Computed values

Crystal	Space group	System	Functional	Remark	Result
Pt2SSe2Te	Pm	-	MS0	-	density of states within about 0.4 eV of the Fermi level 0.230 states/eV per atom
(100)-oriented HfCoSi surface	I4/mmm, tetragonal	7.4 Å thick film	PBEsol	-	work function 4.31 eV
Y6ZnSe5	C2/m, monoclinic	point defect Zn_Se⁰ (site 3 of 3), 36-atom supercell, referenced to the pure elements	HSE06	doubtful: it includes the strain energy of another functional's geometry	formation energy 3.60 eV
Mn3CoSi	P213, cubic	-	PBEsol	-	magnetic moment 0.72 μB per atom
Li2PdI6	-	sheet	HSE06	-	electron affinity 5.26 eV
D022 niobium trialuminide	I4/mmm, tetragonal	point defect Be_Al (site 1 of 2), 6.67% Be doping	r2SCAN	-	lattice constant a 3.805 Å; lattice constant c 8.580 Å; mean distance from the doped site to its 12 nearest neighbours 2.778 Å; change in volume per atom -1.467 %
Cd3HgSe4	Pm, monoclinic	-	r2SCAN	-	lattice constant a 7.097 Å; lattice constant b 4.351 Å; lattice constant c 7.524 Å; β of the conventional cell 90.00 °
LaFeIrSi2	I-4m2, tetragonal	-	HSE06	doubtful: it includes the strain energy of another functional's geometry	formation energy -0.70 eV per atom
Ag3Al	C2/m	-	r2SCAN	-	calculated band gap 0.00 eV
Hf2SnSSe5	Cm, monoclinic	point defect Sb_Se (site 3 of 3), substitution level 1/30	r²SCAN+D3(BJ)	-	lattice constant a 6.569 Å; lattice constant b 11.48 Å; lattice constant c 6.177 Å; mean distance from the doped site to its 3 nearest neighbours 2.583 Å; change in volume per atom 1.469 %
Fe2Ir	Cmcm, orthorhombic	-	PET-OMat-S (machine-learned potential)	not the ground state; without LO-TO splitting	highest zone-center phonon 272 cm⁻¹
Cs2MoOBr5	I4mm, tetragonal	-	r2SCAN	-	electron effective mass 1.75 electron masses